Computed values

| formula | symmetry | system | theory | remark | result |
|---|---|---|---|---|---|
| VNi2Ge | - | (010) film, about 8 Å thick (on the ordered crystal's own axes), with Pt for the outermost Ni | GGA-PBEsol | - | work function 4.8 eV |
| rhombohedral GeP | R3̄m | freestanding sheet, 1 layer | HSE06+D3(BJ) | - | ionization potential 6.3 eV |
| rhombohedral MgTi₃O₆ | R3̄ | (112̄0)-oriented surface, 5.2 Å film | HSE | - | surface energy 1.2 J/m2 |
| rhombohedral Mg₃Al₂Se₆ | R3 | - | r²SCAN | - | theoretical widest gap near the Fermi level 2.749 eV; theoretical gap between filled and empty levels 2.749 eV |
| HfS3 | P21/m | Ir substituting for Hf, 25% Ir | r²SCAN+D3(BJ) | - | net spin moment of the cell 1 μB; largest spin moment on one atom 0.384 μB |
| hexagonal CaCo₆As₄ | P6̄m2 | Ir-on-Co substitution (11-fold site), 1 in 18 | HSE | doubtful: it includes the strain energy of another functional's geometry | substitution energy -0.9 eV |
| trigonal HfTaS₂Te₂ | P3m1 | - | rev-vdW-DF2 | - | density of states within about 0.4 eV of the Fermi level 0.473 states/eV per atom |
| monoclinic BaO₆Br₂ | C2/c | (110)-oriented surface, 12.3 Å film | HSE | - | ionization potential 7.7 eV |
| tetragonal RaAgSF | P4/nmm | Hg-on-Ag substitution, 1 in 8 | optB88-vdW | doubtful: it includes the strain energy of another functional's geometry | substitution energy 1.0 eV |
| rhombohedral Ge₄Si₇C | R3 | neutral Si vacancy (site 2 of 5), 24-atom cell, from the pure elements | GGA-PBEsol | - | formation energy 1.8 eV |
| monoclinic WMo₃Se₅Te₃ | Pm | neutral Mo vacancy (site 2 of 3), 24-atom cell, from the pure elements | HSE | doubtful: it includes the strain energy of another functional's geometry | formation energy 4.4 eV |
| FeCoTe4 | P2/m | sheet, 2 layers | HSE12 | - | largest spin moment on one atom 2.969 μB |
| monoclinic Ga₆PSb₄As | C2 | - | PET-OMat-S (machine-learned potential) | - | volume 27 Å³/atom |
| tetragonal Zn₂GeSiN₄ | I4̄2m | - | B1WC | - | theoretical widest gap near the Fermi level 3.118 eV; theoretical gap between filled and empty levels 3.118 eV |
| Ba2AgO4 | I4/mmm | - | HSE | doubtful: it includes the strain energy of another functional's geometry | formation energy -1.5 eV/atom |
| trigonal Ti₂SnO₆ | P3̄1m | (101̄1)-oriented surface, 12.4 Å film | GGA-PBEsol | - | surface energy 0.8 J/m2 |
| La2WMoC3 | Cm | B substituting for C (next to 1 Mo and 1 W), 16.7% B | PBEsol+DMFT | - | largest lasting moment of a d shell in the paramagnet 0.096 μB; largest instantaneous moment of a d shell 1.742 μB |
| tetragonal Sc₅ZrIn₄ | P4/mmm | (110)-oriented surface, 4.6 Å film | r²SCAN | - | mean distance to the nearest neighbour 3.016 Å; distance between the film's outermost nuclei 2.554 Å; shortest distance between two atoms 2.934 Å |
| monoclinic As₂Se₃ | C2/m | C-on-As substitution (3-fold site), 1 in 12 | PET-OMat-S (machine-learned potential) | doubtful: it includes the strain energy of another functional's geometry | substitution energy 3.0 eV |
| tetragonal Hf₃MnIr₂ | P4/mmm | - | r²SCAN | - | formation energy -0.7 eV/atom |
| Ca2Au6Sb | P-3m1 | - | HSE | - | density of states within about 0.2 eV of the Fermi level 0.257 states/eV per atom |
| cubic Sc₃InO | Pm3̄m | neutral O vacancy, 35-atom cell, from the pure elements | HSE | doubtful: it includes the strain energy of another functional's geometry | formation energy 6.4 eV |
| wurtzite-stannite MgCu₂SiS₄ | - | Ta-on-Mg substitution, 1 in 4 | LDA | doubtful: it includes the strain energy of another functional's geometry | substitution energy 4.1 eV |
| rhombohedral SnZnGe₂O₆ | R3 | neutral Sn vacancy, 40-atom cell, from the pure elements | r²SCAN | doubtful: a reported test of magnetic order or of stability may not show what is said of it | formation energy -3.3 eV |